Simulation summary

Formula	Space group	System	Functional	Remark	E_f [eV per atom]
AlHfPd5	P4/mmm	-	MS-PBEl	doubtful: it includes the strain energy of another functional's geometry	-0.85
Al2As3Ga4N3	R3	-	WC	doubtful: it includes the strain energy of another functional's geometry	-0.35
S4SnZr	Pmn21	two-dimensional structure, 1 layer thick	HSE06	doubtful: it includes the strain energy of another functional's geometry	-1.01
Ti3RhPt2	P4/mmm	-	r2SCAN	-	-0.90
CGe9	R3m	-	PBEsol	-	0.28
AlAs3In4P2	Cm	-	r2SCAN	-	-0.43
AgFrS	Cmcm	-	PBEsol	-	-0.63
Sr2FePtSn6	Amm2	-	SevenNet-0 (machine-learned potential)	-	-0.46